Simulation summary

N on O's site in amorphous In-Zn oxide (In:Zn = 1:5), at an O site originally bonded to Zn at 1.90 Å, Zn at 1.91 Å, Zn at 1.92 Å, In at 2.30 Å by HSE06 (remark: a learned potential made the glass; not checked against measurements, and a related check on crystals missed; the RPA puts such levels lower in energy; one site in one model; may include the glass's own relaxation) -> E_CBM - E(1+/1-) 0.87 eV
an interstitial O2 molecule in amorphous In-Ga-Zn oxide (In:Ga:Zn = 2:3:1), at a site beside a void where it rests at charge 0 as a triplet O2 molecule, with O bonded to no metal, and O bonded to no metal by HISS (remark: a learned potential made the glass; not checked against measurements, and a related check on crystals missed; one site in one model; includes a lasting rearrangement of the glass) -> E_CBM - E(0/1-) 1.13 eV, E_CBM - E(1-/2-) 1.08 eV
O-O dimer formed by self-trapped holes (peroxide, defect charge +2) in an amorphous oxide with cation ratio In:Ga:Zn = 1:3:2, residing within a few Å of an O atom with states at the top of the valence band, original first shell: 1 Ga at 1.82 Å, 2 Zn at 1.91 and 2.07 Å by HSE06 (remark: a learned potential made the glass; not checked against measurements, and a related check on crystals missed; one site in one model) -> E_CBM - E(2+/0) 2.12 eV, E(2+/0) - E_VBM 0.83 eV
an O vacancy in amorphous In-Ga-Zn oxide (In:Ga:Zn = 1:1:2), mean over 3 sites with 1 In + 2 Zn around the O site by HSE06 (remark: a learned potential made the glass; not checked against measurements; the RPA puts such levels lower in energy; some of its traps are shallow in r2SCAN, and may ionise in a larger cell) -> E_CBM - E(2+/0) -0.07 eV, depth of the ε(+2/0) transition level below the CBM, after any downhill hop at each charge -0.04 eV, trap depth of ε(+2/0) below the CBM, no hop between the two charge states 0.04 eV